Simulation summary

Calculations on cubic LiSbF₄ (lithium tetrafluoroantimonate) [#198] with r2SCAN+rVV10 yield a ΔE_f of -2.76 eV atom⁻¹.

With r2SCAN+U+rVV10, we obtain for the (0 0 1) face of tetragonal Cu₂ZnO₄ [#141] a surface energy σ of 1.13 J/m².

Calculations on antiperovskite Ca₃SnO with hybrid DFT (HSE06) yield a ΔE_f of -1.67 eV atom⁻¹.

Calculations on inverse spinel magnesium ferrite [#74] with r2SCAN+U yield a ρ of 4.52 g/cc and an E_compound − E_competing phases of -20 meV atom⁻¹. As measured, MgFe2O4 (spinel, Fd-3m) has a density of 4.52 g/cm³ (given as specific gravity).

With r2SCAN, harmonic, we obtain for UFeZn2 [P21/m] a r2SCAN frequency of the lowest optical mode at Γ (negative values denote imaginary frequencies) of 81 cm⁻¹, a highest optical phonon frequency at the Gamma point calculated with r2SCAN without LO/TO splitting of 301 cm⁻¹, a DFT (r2SCAN) frequency of the lowest-lying period-doubling lattice mode (imaginary taken as negative) of 48 cm⁻¹, a largest imaginary phonon frequency (r2SCAN, given as negative, 0 if none) of 0 cm⁻¹, a highest lattice vibrational frequency from the r2SCAN meta-GGA of 316 cm⁻¹ and a r²SCAN mean phonon frequency of 159 cm⁻¹.

With hybrid DFT (HSE06), we obtain for tetragonal ordered In₀.₅Al₀.₅Sb [#115] a valence band complexity factor N_v*K* from HSE06 of 0.7, a minimum effective mass of holes over all directions at the HSE06 level of 0.25 mₑ, a HSE06-calculated hole mass m_h along the highest-mass direction of 0.43 mₑ, a smallest HSE06 direct gap between the top two valence bands near the band edge of 0.11 eV, an assured HSE06 complexity factor for holes of 0.7 and an assured hole density-of-states effective mass (HSE06) of 0.23 mₑ.

With DFT (r2SCAN), we obtain for a dilute Na impurity in rhombohedral Ta₂Nb₅Co₆ [#166] a solution energy of Na of 2.53 eV, an enthalpy of dissolution per Na atom at saturation of 2.53 eV and a misfit volume of Na of 0.0 Å³.

With DFT (r2SCAN), we obtain for monoclinic NaLaPdO₃ [#12] a mean atomic volume of 14.2 Å^3/atom.

With DFT (r2SCAN), we obtain for the (1 0 7) face of tetragonal Mg₂PdCd₂ [#139] a work function Φ of 4.03 eV.

Calculations on an interstitial O atom (Oᵢ) in trigonal Nb₁₀Ge₇ [#162] with DFT (r2SCAN) yield a binding energy (BE) of one additional O atom of 1.95 eV, a ΔV on adding one O atom of 5.9 Å³ and an O-induced change in net cell magnetic moment (one atom added) of 0.00 Bohr magnetons.

With r2SCAN+U, at the ground state's structure, we obtain for rhombohedral LuO₂H [#166] an estimated depth of the Ce³⁺ 5d level below the conduction band edge of 0.41 eV.

With DFT (r2SCAN), we obtain for the (1 1 1) face of monoclinic GdB₂O₄F [#14] a surface energy σ of 0.82 J/m².

With r2SCAN+rVV10, we obtain for the (1 1 1) face of orthorhombic Cu₂MgIn₂S₅ [#20] (remark: may be polar) a surface energy σ of 0.75 J/m².

With DFT (r2SCAN), we obtain for the (1 1 1) face of tetragonal PmCd₂Sn [#123] a work function Φ of 3.72 eV.

With hybrid DFT (HSE06), we obtain for orthorhombic KY₂AgS₄ [#63] a calculated minimum direct energy gap of 2.32 eV and a calculated band gap with SOC of 2.20 eV.

With DFT (r2SCAN), we obtain for orthorhombic Ce₃CuSi₂ [#62] a ΔE_f of -0.57 eV atom⁻¹.

Calculations on orthorhombic ScPO₄ (scandium phosphate) [#62] with r2SCAN+U yield a rigidity modulus of 40 GPa and a Young's modulus of 95 GPa.

Calculations on the neutral Pt vacancy (V_Pt) in tetragonal MnPt₃ [#139] (Pt-rich) with DFT (r2SCAN) yield a formation energy E_f of 0.83 eV.

With HSE06+D3, we obtain for BiIrSe [P213] a net magnetic moment μ of 0.00 Bohr magnetons per atom.

Calculations on tetragonal Mg₇SnMo₁₆O₃₂ [#121] with r2SCAN+U yield a net magnetic moment μ of 0.00 Bohr magnetons per atom.

Calculations on the (0 0 1) face of tetragonal V₂SiO₅ [#141] with the study of adsorption in HSE06+D4 (starting from r2SCAN's structures) yield a HSE06-D4 adsorption energy of OH of -1.16 eV.

Calculations on cubic HoGa [#221] with DFT (r2SCAN) yield a formation energy of the most stable exchange antisite pair of 2.28 eV.

Calculations on cubic Mg₃NiO₄ [#221] with DFT (r2SCAN) yield a ρ of 4.42 g/cc, an E_compound − E_competing phases of -10 meV atom⁻¹ and an energy of cohesion of 5.18 eV atom⁻¹.

With DFT (r2SCAN), we obtain for tetragonal Ni₂MnGa [#139] an elongation of the Wulff shape of 1, a degree of flatness of the equilibrium particle shape of 1.04, a Wulff-averaged surface energy of 1.75 J/m², a formation energy ΔE_f for a 5 nm crystallite of -0.219 eV atom⁻¹ and a Wulff shape sphericity Ψ of 0.92.

Calculations on the (1 5 0) face of orthorhombic Hf₃Zr₆N [#36] with DFT (r2SCAN) yield a surface energy σ of 1.87 J/m².

Calculations on the (1 0 2) face of tetragonal Ti₃NiZn₂ [#99] (no spin) with r2SCAN+rVV10 yield a surface energy σ of 2.41 J/m².

With r2SCAN+rVV10, we obtain for tetragonal ordered Mg₀.₂Zn₀.₈Te [#82] a ΔE_f of -0.62 eV atom⁻¹.

Calculations on the (112̄0) face of rhombohedral LiPbF₃ [#161] with DFT (r2SCAN) yield an ionisation energy of 7.45 eV.

With r2SCAN+rVV10, we obtain for the neutral Se vacancy (V_Se) in tetragonal ordered Mg₀.₅Cd₀.₅Se [#115] (Se-rich) a formation energy E_f of 3.44 eV.

With a fit to the RPA's screening (on r2SCAN's bands), we obtain for cubic Mg₆TiO₈ [#225] a screening parameter μ of 1.44 Å⁻¹.

Calculations on ZrFe3Ge2 [P6/mmm] with DFT (r2SCAN) yield an average energy of a set of vacancies of 1.84 eV.

With r2SCANh, we obtain for tetragonal Mg₈Hg₇ZnSi₁₆As₃₂ [#82] a calculated E_g of 1.68 eV.